DFT results

r2SCAN on r2SCAN+rVV10 geometries gives a free-standing (101) slab of polar orthorhombic (Pca21) ZrO2 with 6 cation layers (polar axis ∥ c, adsorbate-free) (remark: not checked against measurements; includes the effect of the field from its faces' net charge; it may have no barrier to the lower form; only metastable) an excess energy per surface area (mean of both faces, relative to the crystal) of 1.816 J/m² and an energy relative to the bulk monoclinic (P21/c) phase of 750.4 meV per cation.